Calculated properties

At the PET-MAD-S 1.6 (machine-learned potential) level, Cd5Hg2Se7 (space group R3m) shows an elastic stiffness c44 of 12.58 GPa, a ν_H of 0.362, a v_L (polycrystal) of 3.292 km s⁻¹, a v_t (polycrystal) of 1.531 km s⁻¹ and a Θ_D (elastic) of 166.9 K.
According to EAM (force field), MoPt3 (space group R-3m) has an elastic stiffness c44 of 37.82 GPa, a ν_H of 0.409, a v_L (polycrystal) of 3.967 km s⁻¹, a v_t (polycrystal) of 1.556 km s⁻¹ and a Θ_D (elastic) of 212.0 K.